First-principles data

PBEsol predicts that Na3P in Pm-3m, No. 221 has a calculated band gap of 0.34 eV.
HSE06 gives CuAsS in Pbcn, No. 60 a calculated band gap of 0.94 eV.
r2SCAN predicts that Mn3CdO4 in R-3m, No. 166 has a calculated band gap of 0.97 eV.
HSE06 gives UPtGa in P-62m, No. 189 a calculated band gap of 0.00 eV. Measurements on it find a band gap of 0 eV (ZrNiAl type, a metal, no gap).